Simulation summary

crystal & space group & system & functional & remark & formation energy [eV] \\
\hline
Li2BaNb2O7 & I4/mmm & neutral Nb interstitial, 24-atom cell, from the pure elements & SevenNet-0+D3(BJ) (machine-learned potential) & doubtful: a label or description may not fit the structure that was computed & 0.26 \\
CaCoF$_5$ & C2/c & neutral vacancy on the fluorine sublattice (site 3 of 3), 28-site supercell, all Δμ = 0 relative to the elemental phases & r2SCAN meta-GGA & not the ground state & 2.93 \\
Na$_{10}$Sn$_{12}$Sr & I-43m & neutral vacancy on the sodium sublattice (16-fold site), 46-site supercell, all Δμ = 0 relative to the elemental phases & r2SCAN meta-GGA & - & 1.85 \\
Al$_2$AsGa$_6$Sb$_7$ & P3m1 & neutral vacancy on the gallium sublattice (site 2 of 6), 48-site supercell, all Δμ = 0 relative to the elemental phases & DFT (PBEsol) & - & 2.01 \\
Cd$_2$Mg$_3$O$_8$Zn$_3$ & P3m1 & neutral zinc-on-cadmium antisite (site 1 of 2), 64-site supercell, all Δμ = 0 relative to the elemental phases & HSE06 hybrid DFT & - & -1.28 \\
AgCa$_3$S$_8$Y$_3$ & R-3m & neutral vacancy on the sulfur sublattice (5-fold site), 30-site supercell, all Δμ = 0 relative to the elemental phases & HSE06 hybrid DFT & doubtful: it includes the strain energy of another functional's geometry & 3.58 \\
Cr$_2$GeMnS$_6$ & R3 & neutral interstitial copper atom, 30-site supercell, all Δμ = 0 relative to the elemental phases & r2SCAN+rVV10 & - & 0.26 \\
GaAl3As2Sb2 & R3m & neutral Ga-on-Sb antisite (next to 3 Al and 1 Ga), 32-atom cell, from the pure elements & SG4 & doubtful & 1.24 \\
Hf2TaMoSi2 & Pmn21 & neutral Hf vacancy (9-fold site), 24-atom cell, from the pure elements & r2SCAN meta-GGA & - & 5.10 \\
CoZn$_4$Zr & Pmma & neutral vacancy on the cobalt sublattice, 24-site supercell, all Δμ = 0 relative to the elemental phases & HSE06 hybrid DFT & doubtful: it includes the strain energy of another functional's geometry & -0.46 \\
Al$_2$N$_3$Sc & P3m1 & neutral vacancy on the nitrogen sublattice (site 4 of 6), 48-site supercell, all Δμ = 0 relative to the elemental phases & optPBE-vdW & - & 4.93 \\
AlBeGaTe$_4$ & I-4 & neutral gallium-on-aluminum antisite, 35-site supercell, all Δμ = 0 relative to the elemental phases & r2SCAN+D4 & doubtful: it includes the strain energy of another functional's geometry & 0.35 \\
CoGaSc$_2$ & P4/mmm & neutral vacancy on the gallium sublattice, 32-site supercell, all Δμ = 0 relative to the elemental phases & DFT (PBEsol) & - & 1.73 \\
AlCoGa$_4$ & I4/mcm & neutral vacancy on the cobalt sublattice, 24-site supercell, all Δμ = 0 relative to the elemental phases & r2SCAN+rVV10 & - & 1.77 \\
PPt$_3$Sr & Pm & neutral strontium-on-platinum antisite (12-fold site), 30-site supercell, all Δμ = 0 relative to the elemental phases & MACE-MPA-0 (machine-learned potential) & - & 1.02 \\
SeTeZr & - & neutral vacancy on the tellurium sublattice in a sheet, 36-site supercell, all Δμ = 0 relative to the elemental phases & DFT (PBEsol) & - & 1.84 \\